Simulation summary

SevenNet-l3i5 (machine-learned potential) run on TaVIr2 (I4/mmm) finished: E − E(P4/mmm order, 0% unlike pairs) = -34.55 meV per atom